formula; symmetry; system; method; remark; result
(010)-oriented Pt3Fe2 surface; Fdd2; slab thickness = 6.5 Å; HSE06; -; work function 4.64 eV
SnNa2GeF4Br2; Pm; -; HSE06; -; theoretical E_g 4.36 eV
PdHfGe; Pnma; -; PBEsol; -; "Hill-averaged shear modulus G_H 85.16 GPa; E_VRH 219.4 GPa; maximum zone-centre phonon frequency ω_max of the modelled cell 250.9 1/cm; VRH Poisson's ratio 0.288; polycrystalline longitudinal sound velocity 4.877 km s⁻¹; aggregate shear-wave velocity V_S 2.660 km s⁻¹"
ReMo2TaSe8; Pmm2; neutral missing selenium atom (V_Se) (next to 2 Mo and 1 Re), cell size N_atoms = 24; r²SCAN+rVV10; -; "N(E) within ~0.4 eV of E_F 0.327 states/eV per atom; maximum local spin moment 0.557 μ_B"
Ga3Ba2Si; P-6m2; antimony dopant on a silicon site (Sb_Si), on 1 of 4 sublattice sites; optB88-vdW; doubtful: it includes the strain energy of another functional's geometry; substitution energy E_sub -0.75 eV
BiTe2Br4; P-1; ultrathin sheet, 1-layer; rVV10; -; ionization potential 6.45 eV
NbMo2S2Se4; Cm; sheet, 1 layer; rVV10; -; cleavage energy 0.50 J/m2
Al5Ga2BAs8; Fmm2; neutral missing arsenic atom (V_As) (site 2 of 4), cell size N_atoms = 32; r2SCAN; -; theoretical HOMO-LUMO gap 0.000 eV